First-principles data

the SiFI3* → SiFI2* + I* elementary reaction on Si-terminated ZrSi2 ((021) facet, axes c < a < b) was studied in rev-vdW-DF2 (remark: the saddle is mainly another motion than the bond's breaking), where its stretched Si-I bond length in the TS geometry (bond breaking) equals 2.69 Å, its abs(ν<sub>imag</sub>) at the TS, rigid slab equals 12 1/cm, its net adsorbate charge at the transition state from Bader analysis equals -0.25 e and its change in forward activation energy on including zero-point energy equals -0.01 eV.
iodine transfer from cyclo[C(CH<sub>3</sub>)(SiI<sub>2</sub>)CHCHCHCH]* to the Sc/Si-terminated ScSi(010) surface (forming cyclo[C(CH<sub>3</sub>)(SiI)CHCHCHCH]* + I*, axes c < a < b) was studied in rev-vdW-DF2 (remark: further bonds break past the saddle), where its stretched Si-I bond length in the TS geometry (bond breaking) equals 2.90 Å, its abs(ν<sub>imag</sub>) at the TS, rigid slab equals 53 1/cm, its net adsorbate charge at the transition state from Bader analysis equals -1.05 e and its change in forward activation energy on including zero-point energy equals -0.01 eV.